At the BEEF-vdW level, Hf₃Co₂Pt₂Si₅ [Pmm2] shows a near-Fermi-level density of states (DOS, window half-width ≈ 0.4 eV) of 0.481 states/eV per atom.
At the PET-MAD-S 1.6 (machine-learned potential) level, kesterite Cu₂HgSnSe₄ shows a bulk modulus B of 57 GPa.
At the PET-OMat-S (machine-learned potential) level, Na6CrS4 [P63mc] shows a c11 of 32.84 GPa, a c12 of 45.00 GPa, a c13 of 21.36 GPa, a c33 of 42.07 GPa and a c44 of 6.64 GPa.
At the PET-OMAD-S (machine-learned potential) level, Ag₂SiS₂Se [Imm2] shows a G_VRH of 15.74 GPa, a Hill-averaged Young's modulus of 43.47 GPa, a Poisson's ratio (Hill) of 0.381, an isotropic aggregate VP of 4.086 km s⁻¹, a shear sound speed (polycrystalline) of 1.790 km s⁻¹ and a Debye temperature from elastic constants of 215.4 K.
At the BLYP level, TiMoGe [Pnma] shows a calculated band gap of 0.0 eV.
At the r2SCAN level, Ag4Sn [R-3m] shows a frequency of the lowest Γ-point optical mode (negative values denote imaginary frequencies) of 29.00 cm⁻¹.
At the r2SCAN level, BeAg₂PbSe₄ [I4̄] shows an average volume per atom of 25 A^3/atom.
According to rev-vdW-DF2, Mo₂ReS₄Se₂ [Cm] (P = 1 GPa) has an average volume per atom of 18 A^3/atom.
According to r2SCAN, Y₄AsP₂Se [P2/m] has an a-axis length of 7.013 Å, a unit-cell parameter b of 4.048 Å, a unit-cell parameter c of 7.038 Å, a ρ_calc of 5.033 g/cm3, a nearest-neighbor distance averaged over all atoms of 2.834 Å and a ∠(a, c) of the conventional cell of 109.3 degrees.
At the HSE06 level, Mg₂Co₂Ge [P4/mbm] shows a calculated band gap of 0.0 eV.
According to TASK, C₆H₁₈Cl₄P₂Si [P2₁/c] (P = 0.5 GPa) (remark: doubtful) has an electron effective mass m* of 2.49 m0.
According to SCAN0, CoI₃ [C2/m] (+1.6% strain applied along the [010] axis) has a calculated band gap of 2.6 eV.
At the rVV10 level, C4H10N2O4 [Pccn] (-1% biaxial strain in the (010) plane) (remark: doubtful) shows a hole eff. mass (directional harmonic avg.) of 5.450 m0.
At the HSE06 level, In₂Al₄As₅Sb [P3m1] shows a calculated band gap of 1.0 eV.
According to HSE06, MoCr₃Al₂C₂ [P3m1] has an average volume per atom of 11 A^3/atom.
According to LDA, Ru3CoPtNi [P4mm] has a near-Fermi-level density of states (DOS, window half-width ≈ 0.2 eV) of 1.399 states/eV per atom, a spin polarization near EF of -1.89 % and a largest local spin magnetic moment μ_spin of 0.760 Bohr magnetons.